First-principles data

Compound & Space group & Case & Functional & Remark & Electron work function [eV] \\
\hline
IrSb2 & P21/c & (010) surface, 9.8 Å film & TPSS & - & 4.68 \\
americium trichloride & P6_3/m & (0001) surface, film 4.1 angstroms in thickness & PBEsol & doubtful & 6.25 \\
AuCuIn4 & P4/mmm & (101) surface, 14.8 Å film & r²SCAN+D4 & - & 4.13 \\
Nb2IrS6 & C2/m & 2D sheet, 2-layer & r²SCAN+D3(BJ) & doubtful & 5.08 \\
Ni2Sn3 & R-3c & (0001) surface, film 10.9 angstroms in thickness & HSE06 & - & 3.99 \\
NbWS3Se & - & sheet & PBEsol & doubtful & 5.86 \\
Au3Cu7 & C2/m & (100) surface, film 6.6 angstroms in thickness & HSE06 & doubtful & 4.55 \\
YHf4Co5 & P4/mmm & (101) surface, film 9.2 angstroms in thickness & PBEsol & - & 3.90 \\